tetragonal ZrCu2Si2 [I4/mmm, No. 139] by SevenNet-0 (machine-learned potential) (remark: without LO-TO splitting) => highest optical phonon frequency at Γ 523 cm-1
orthorhombic La2RhSn4 [Amm2, No. 38] by r2SCAN (remark: without LO-TO splitting) => highest optical phonon frequency at Γ 222 cm-1
cubic Ti6Ga2C [Fm-3m, No. 225] by PBEsol (remark: without LO-TO splitting) => highest optical phonon frequency at Γ 643 cm-1
tetragonal ZrCrB [P4/nmm, No. 129] by SevenNet-0 (machine-learned potential) (remark: without LO-TO splitting) => highest optical phonon frequency at Γ 470 cm-1
Hf5Mn4Ru [P4/mmm] by PBEsol (remark: without LO-TO splitting) => highest optical phonon frequency at Γ 229 cm-1
RbKCaH4 [I4mm] by PET-OMAD-S (machine-learned potential) (remark: without LO-TO splitting) => highest optical phonon frequency at Γ 1218 cm-1
CrRh2 [I41/amd] by PBEsol (remark: without LO-TO splitting) => highest optical phonon frequency at Γ 262 cm-1
orthorhombic Pd5Sn [Cmme, No. 67] by PBEsol (remark: without LO-TO splitting) => highest optical phonon frequency at Γ 222 cm-1
tetragonal Rh4Ni5 [I4/mmm, No. 139] by SevenNet-0 (machine-learned potential) (remark: without LO-TO splitting) => highest optical phonon frequency at Γ 267 cm-1
LaAuAs [P3m1] by PET-OMAD-S (machine-learned potential) (remark: without LO-TO splitting) => highest optical phonon frequency at Γ 176 cm-1
hexagonal Ba2PdCuP2 [P-6m2, No. 187] by PBEsol (remark: without LO-TO splitting) => highest optical phonon frequency at Γ 292 cm-1
hexagonal Mn4AlC2As [P-6m2, No. 187] by r2SCAN (remark: doubtful; without LO-TO splitting) => highest optical phonon frequency at Γ 580 cm-1
MgHfZrPd [P4mm] by PET-OMAD-S (machine-learned potential) (remark: without LO-TO splitting) => highest optical phonon frequency at Γ 252 cm-1
MgHgI2 [R-3m] by SevenNet-l3i5 (machine-learned potential) (remark: doubtful: it relaxed to a cell whose proportions differ from the given one's by over 8%; without LO-TO splitting) => highest optical phonon frequency at Γ 233 cm-1
tetragonal Zr3Mn2Zn [P4/mmm, No. 123] by SevenNet-l3i5 (machine-learned potential) (remark: without LO-TO splitting) => highest optical phonon frequency at Γ 233 cm-1
orthorhombic Pb2CdS3 [Immm, No. 71] by PBEsol (remark: without LO-TO splitting) => highest optical phonon frequency at Γ 235 cm-1
tetragonal Hf4Fe [I4/m, No. 87] by PET-OMat-S (machine-learned potential) (remark: without LO-TO splitting) => highest optical phonon frequency at Γ 156 cm-1
CaMg5Ag2 [Immm] by PET-OMat-S (machine-learned potential) (remark: without LO-TO splitting) => highest optical phonon frequency at Γ 258 cm-1
ScHfZnIn [P4mm] by PBEsol (remark: without LO-TO splitting) => highest optical phonon frequency at Γ 210 cm-1
hexagonal BaCu2In [P63/mmc, No. 194] by MACE-MPA-0 (machine-learned potential) (remark: without LO-TO splitting) => highest optical phonon frequency at Γ 173 cm-1
monoclinic Hf2VSnS8 [P2/m, No. 10] by rVV10 (remark: without LO-TO splitting) => highest optical phonon frequency at Γ 334 cm-1
triclinic Bi3Sb3S2Te7 [P1, No. 1] by PET-OMat-S+D3(BJ) (machine-learned potential) (remark: doubtful; without LO-TO splitting) => highest optical phonon frequency at Γ 220 cm-1
CaYS2 [P63/mmc] by PBEsol (remark: without LO-TO splitting) => highest optical phonon frequency at Γ 299 cm-1
tetragonal CuGa2AsTe2 [I-4m2, No. 119] by PET-MAD-S 1.6 (machine-learned potential) (remark: without LO-TO splitting) => highest optical phonon frequency at Γ 246 cm-1